When Ti2NbRu6Al3 (P-3m1) is calculated with OFR2, the density of states within about 0.4 eV of the Fermi energy is 0.691 states/eV per atom.
When Ca₄Y₃ScTe₈ (R-3m) is calculated with SCAN+rVV10, the density of states within about 0.4 eV of the Fermi energy is 0.477 states/eV per atom.
We ran DFT (r2SCAN) on GdOs₂Si₂ (I4/mmm) and found that its density of states within about 0.4 eV of the Fermi energy is 0.506 states/eV per atom, its spin polarization ratio near the Fermi energy is -4.65 % and its highest spin moment of any atom is 7.132 μB.
When Sc₄InGeC₂ (P-6m2) is calculated with hybrid DFT (HSE06), the density of states within about 0.4 eV of the Fermi energy is 0.246 states/eV per atom.
We ran r²SCAN+rVV10 on Hf₂Zr₄PtAu₃Ni₂Al₆ (Cm) and found that its density of states within about 0.4 eV of the Fermi energy is 0.450 states/eV per atom and its energy of mixing ΔE_mix (reference states: HfZr₂Pt₂NiAl₃ and HfZr₂Au₂NiAl₃, both in space group Amm2) is 1.134 meV/atom.
We ran DFT (r2SCAN) on SrPd2Bi (Pna21) and found that its density of states within about 0.4 eV of the Fermi energy is 0.314 states/eV per atom.
When Ag₆ZnGa (P4/mmm) is calculated with PBEsol+D3(BJ), the density of states within about 0.4 eV of the Fermi energy is 0.295 states/eV per atom.
We ran DFT (LDA) on Hf₂Ta₃Sb₄ (Cm) and found that its density of states within about 0.4 eV of the Fermi energy is 0.605 states/eV per atom.